A surface O atom (bonded to H and 3 Zn; level with the adsorbate-free surface's top heavy atom) beside reacted HBr (split into Br (on Zn) and H (on O)) on pristine wurtzite ZnO(10-10) (θ = 0.75 nm⁻²) was studied in PBEsol ΔSCF on r2SCAN+rVV10 geometries (remark: its lab check passed, but had no case like this; other products may be lower), where its EB(O 1s) (adsorbate-free surface E_vac = 0, calibrated to one experimental line) equals 537.55 eV and its O 1s CLS relative to the substrate component equals 1.93 eV.

Within PBEsol ΔSCF on r2SCAN+rVV10 geometries, an O atom (in C4H12NO3Si; bonded to O and Si) of the adsorbed product of the step O-SiMe2(NMe2)* + O3 → O-SiMe(NMe2)(OOOMe)* (earlier: SiMe2(NMe2)2 binds at O-H and loses NMe2 as HNMe2) on α-cristobalite SiO2 (101) with silanol number αOH = 4.9 nm⁻² (single silanols) (θ = 0.61 nm⁻²) (remark: its lab check passed, but had no case like this; the product may have lower forms; less sure, as electrons probably drifted into a level that the hole pulls down) is found to have an EB(O 1s) (adsorbate-free surface E_vac = 0, calibrated to one experimental line) of 537.76 eV and an O 1s CLS relative to the substrate component of -0.18 eV.

A surface O atom (bonded to H and Al, and to Nb of the adsorbate; donating 2 H bonds to O; 0.2 Å above the adsorbate-free surface's top heavy atom) beside intact adsorbed Nb(OEt)5 on hydroxylated α-Al2O3(0001), with 15.3 bridging OH per nm² (coverage 0.73 per nm²) was studied in HSE06 ΔSCF on r2SCAN+rVV10 geometries (remark: its lab check passed, but had no case like this), where its EB(O 1s) (adsorbate-free surface E_vac = 0, calibrated to one experimental line) equals 535.96 eV and its O 1s CLS relative to the substrate component equals 1.81 eV.

Within PBEsol ΔSCF on r2SCAN+rVV10 geometries, a surface O atom (bonded to 2 H and Hf; donating an H bond to Cl, donating an H bond to O; 0.3 Å below the adsorbate-free surface's top heavy atom) beside reacted Si2Cl6 (split into Cl4Si2 (on O) and 2 × Cl (on Hf)) on hydroxyl-terminated monoclinic HfO2 (-111) (terminal OH: 2.3 nm⁻², bridging OH: 2.3 nm⁻², H2O: 2.3 nm⁻²) (θ = 0.76 nm⁻²) (remark: its lab check passed, but had no case like this; other products may be lower) is found to have an EB(O 1s) (adsorbate-free surface E_vac = 0, calibrated to one experimental line) of 538.48 eV and an O 1s CLS relative to the substrate component of 3.59 eV.